Simulation summary

pristine (-111) facet of m-ZrO2, surface Zr atom (bonded to 6 O, and to O of the adsorbate; 1.4 Å below the adsorbate-free surface's top heavy atom; one of 2 alike) beside intact adsorbed O3, adsorption density 0.75 nm⁻² by HSE06 ΔSCF on r²SCAN+rVV10 geometries (remark: its lab check passed, but had no case like this; less sure for a transition metal in a compound) => E_B(Zr 3d5/2) − E_B(substrate Zr 3d5/2) -0.02 eV
OH-terminated amorphous SiO2 (4.1 OH nm⁻²), Zr atom (in C6H16N2Zr; bonded to 2 N, and to 2 O of the surface) of the adsorbed product of the step O-H* + O-Zr(NEtMe)3* → (O)2Zr(NEtMe)2* + HNEtMe (earlier: Zr(NEtMe)4 binds at O-H and loses NEtMe as HNEtMe), adsorption density 0.69 nm⁻² by r²SCAN ΔSCF on r²SCAN+rVV10 geometries (remark: not checked against measurements; one small patch, and a learned potential made the glass; the surface is metastable, as it has a lower form; the product may have lower forms; less sure for a transition metal in a compound) => core-level Zr 3d5/2 binding-energy shift (relative to Zr bonded to 4 N in gaseous Zr(NEtMe)4) 1.52 eV, initial-state part of the Zr 3d5/2 shift (relative to Zr bonded to 4 N in gaseous Zr(NEtMe)4) 1.79 eV, final-state (screening) part of the Zr 3d5/2 shift (relative to Zr bonded to 4 N in gaseous Zr(NEtMe)4) -0.27 eV